First-principles data

[r²SCAN, of the electrons alone, at long wavelengths] LiMoS2 in P-1, no. 2: birefringence δ = 1.309, refractive index = 3.417
[r²SCAN, of the electrons alone, at long wavelengths] wurtzite-stannite Ag2ZnGeS4: birefringence δ = 0.116, refractive index = 2.523